With r²SCAN, we obtain for Fe₃Mn (P6₃/mmc, no. 194) a Mn 3d PDOS per atom integrated over occupied states of 5.5, a DOS-weighted average of E − EF over occupied Mn 3d states of -3.51 eV, a Fe 3d PDOS per atom integrated over occupied states of 6.8 and a DOS-weighted average of E − EF over occupied Fe 3d states of -2.43 eV.

Calculations on CuAgFr₂F₆ (I4/mmm, no. 139) with r²SCAN yield an Ag 4d PDOS per atom integrated over occupied states of 9.8, a barycentre of the filled part of the Ag 4d band referenced to the valence band edge Ev of -1.28 eV, a Cu 3d PDOS per atom integrated over occupied states of 8.8, a barycentre of the filled part of the Cu 3d band referenced to the valence band edge Ev of -3.54 eV, a F 2p PDOS per atom integrated over occupied states of 5.7 and a barycentre of the filled part of the F 2p band referenced to the valence band edge Ev of -2.75 eV.